Simulation summary

Li3Nb2VCo3Al3 (space group Cc) | hybrid DFT (HSE06) (remark: doubtful) | harmonic average of the effective mass of holes over crystal directions: 0.757 m₀
Pb3Te2Br2 (space group P-1) | DFT (r2SCAN) | harmonic average of the effective mass of holes over crystal directions: 0.370 m₀
CuIrS2 (space group P21/m) | DFT (r2SCAN) (remark: doubtful) | harmonic average of the effective mass of holes over crystal directions: 0.729 m₀
HgTeCl (space group P-1) | rVV10 | harmonic average of the effective mass of holes over crystal directions: 0.298 m₀ | G_Hill: 5.53 GPa | modulus of elasticity (Hill average): 15.39 GPa | Poisson's ratio from the Hill-averaged bulk and shear moduli: 0.392
MgAlGaTe4 (space group C2) | DFT-PBEsol | harmonic average of the effective mass of holes over crystal directions: 0.320 m₀ | ΔE_mix vs. I-4 MgGa2Te4 and I-4 MgAl2Te4: 2.634 meV atom⁻¹
BaSrMgH6 (space group P3m1) | WC | harmonic average of the effective mass of holes over crystal directions: 0.804 m₀
HfSi4Ge2C7 (space group Cm) | DFT-PBEsol (remark: doubtful) | harmonic average of the effective mass of holes over crystal directions: 0.946 m₀
Ag2SeS3 (space group Cc) | DFT-PBEsol | harmonic average of the effective mass of holes over crystal directions: 1.155 m₀
YSc2N3 (space group Pmmn) | DFT (r2SCAN) | harmonic average of the effective mass of holes over crystal directions: 0.362 m₀
LiCu3Cl4 (space group I-42m) | WC | harmonic average of the effective mass of holes over crystal directions: 1.331 m₀
In3GaSc2P6 (space group C222) | DFT (r2SCAN) | harmonic average of the effective mass of holes over crystal directions: 0.611 m₀ | median of the optical transition energies: 3.991 eV
α-MgCl2, isolated sheet, N = 4 layers | r2SCAN+D3(BJ) | harmonic average of the effective mass of holes over crystal directions: 7.158 m₀
MgCd4Se2Te3 (space group Cm) | DFT-PBEsol | harmonic average of the effective mass of holes over crystal directions: 0.198 m₀ | G_Hill: 14.08 GPa | modulus of elasticity (Hill average): 38.17 GPa | Poisson's ratio from the Hill-averaged bulk and shear moduli: 0.355 | longitudinal sound speed in the polycrystalline material: 3.415 km s⁻¹
CsRbAg6TeS3 (space group Cm) | DFT-PBEsol | harmonic average of the effective mass of holes over crystal directions: 0.541 m₀ | G_Hill: 6.71 GPa | modulus of elasticity (Hill average): 17.16 GPa | highest zone-center phonon frequency of the computed cell: 356.4 cm-1 | ΔE_mix vs. C2/m CsRbAg6Te4 and C2/m CsRbAg6S4: 1.031 meV atom⁻¹ | Poisson's ratio from the Hill-averaged bulk and shear moduli: 0.279
Cu2SiS3 (space group Imm2) | MS0 (remark: doubtful) | harmonic average of the effective mass of holes over crystal directions: 1.296 m₀
Pt3SeS5 (space group Cm) | r2SCAN+D3(BJ) (remark: doubtful) | harmonic average of the effective mass of holes over crystal directions: 1.030 m₀
Na2AgCl3 (space group Immm) | PBEsol+D3(BJ) (remark: doubtful) | harmonic average of the effective mass of holes over crystal directions: 1.492 m₀
Ag4Al3GaS8 (space group C2) | DFT (r2SCAN) (remark: doubtful) | harmonic average of the effective mass of holes over crystal directions: 0.852 m₀
BiSb3Te6 (space group Pm), sheet, 1 layer | rev-vdW-DF2 | harmonic average of the effective mass of holes over crystal directions: 0.505 m₀
MgZnSe2 (space group Cmmm) | TASK | harmonic average of the effective mass of holes over crystal directions: 0.767 m₀
ZrTiNi2Ge2 (space group R3m) | DFT (r2SCAN) | harmonic average of the effective mass of holes over crystal directions: 0.666 m₀
TiSi2C3 (space group Imm2) | DFT (r2SCAN) (remark: doubtful) | harmonic average of the effective mass of holes over crystal directions: 1.373 m₀
Al5AsSb4 (space group Imm2) | DFT-PBEsol | harmonic average of the effective mass of holes over crystal directions: 0.307 m₀ | G_Hill: 30.61 GPa | modulus of elasticity (Hill average): 77.79 GPa | Poisson's ratio from the Hill-averaged bulk and shear moduli: 0.271 | Vickers hardness (empirical model): 4.622 GPa
InGa3Al2N6 (space group P31m) | MVS | harmonic average of the effective mass of holes over crystal directions: 0.563 m₀